Simulation summary

When ordered ZnS₀.₅Te₀.₅ (space group P3m1, trigonal) (at 0.5 GPa) is calculated with HSE06@PBE, the calculated minimum direct energy gap is 1.027 eV.

When intermetallic YSn₂Pb (space group P4/mmm, tetragonal) is calculated with PBEsol (remark: doubtful), the mean Fermi velocity ⟨vF⟩ is 6.126 10⁵ m/s.